Computed values

amorphous InGaZnO4, O atom (bonded to 3 In and 2 Ga; 3.25 Å from the defect) at an O vacancy holding one H (charge +1; as H on metal; the missing O was bonded to 2 In, 1 Ga and 1 Zn; nearest metals Ga at 2.0 Å, In at 2.3 Å, Zn at 2.3 Å, In at 2.4 Å and Zn at 3.3 Å); r2SCAN (remark: such values missed their lab check; a learned potential made the glass; the sign means little, as η is near 1); ¹⁷O quadrupolar coupling constant C_Q: -2.80 MHz; η (EFG): 0.90
CH3CH(CH3)OH* decomposition to CH3CH(CH3)O* + H* over Ru(0001) in the presence of coadsorbed ethylcyclopentadienyl (EtCp) at 1.9 nm⁻², simulation cell of 1.59 nm² in the surface plane; harmonic transition-state theory on r2SCAN+rVV10//rev-vdW-DF2 (remark: the same calculation in rev-vdW-DF2 missed its lab check on clean surfaces' barriers; any barrier to entering the layer is left out; may be too fast, as any rise to the separated fragments isn't counted); common logarithm of the reaction probability per surface collision from the gas phase at 300 °C, layer blocking not included: 0.0
reaction MoCl2* + H* → MoCl* + HCl* on the Mo(321) surface; r2SCAN+rVV10//rev-vdW-DF2 (remark: this method puts whole depositions too far uphill); reaction energy relative to isolated adsorbed species, without coadsorbate interactions: 2.57 eV
free-standing (110) slab of tetragonal (P42/nmc) HfO2 with 6 cation layers, indexing cell 3.6 Å × 3.6 Å × 5.2 Å, HF uptake of 1 per 26 Å² per side; LDA on r2SCAN+rVV10 geometries (remark: not checked against measurements; it may have no barrier to the lower form; the bare film was held to its symmetry; only metastable); ΔE_ads per HF vs. the bare slab (exothermic if negative): -2.769 eV
F/SiO2(0001) (α-quartz, F coverage 9.7 nm⁻²), etch step (*O)2SiF2 + H2O(g) → (*O)SiF2(OH) + *OH (H2O breaking the Si-O back bond), periodic slab with a lateral area of 1.44 nm²; rev-vdW-DF2//r2SCAN+rVV10 (remark: r2SCAN+rVV10 missed its lab check on barriers; a higher saddle may lie on the way); activation energy from the adsorbed state: 1.06 eV; saddle-point energy relative to the separated-reactant asymptote: 0.78 eV; reverse activation energy: 0.93 eV
N_O in amorphous In-Ga-Zn-O (In:Ga:Zn = 2:1:3), oxygen position formerly bound to three indium atoms at 2.10, 2.10 and 2.26 Å and one zinc atom at 2.17 Å; r2SCAN (remark: a learned potential made the glass; not checked against measurements, and a related check on crystals missed; one site in one model); (1-/1+) transition level above the valence band: 0.85 eV
diamond cubic silicon in Fd-3m, substitutional Gd dopant, charge state +1, off-center Gd, free-carrier scattering neglected; r2SCAN + T-matrix and Boltzmann transport (remark: this method missed its lab check on dopants that give free carriers; rough, as it's largely extrapolated to long waves); κ_lat(300 K) at a defect concentration of 1×10²¹ cm⁻³: 12.8 W m⁻¹ K⁻¹
a-Al2O3 (7.2 OH/nm²), Hf atom (bonded to 4 I, and to 3 O of the surface) of intact adsorbed HfI4, adsorbate coverage of 0.90 per nm²; r2SCAN on r2SCAN+rVV10 geometries (remark: one small patch, and a learned potential made the glass; the surface is metastable, as it has a lower form; a bond of the surface opens); Hf Bader charge (ground state): 2.29 e; Bader atomic charge q(Hf) in the core-hole final state, hole charge counted: 2.10 e; number of electrons gained by the adsorbate on core-hole formation from Bader analysis, which overestimates the charge transfer: 0.30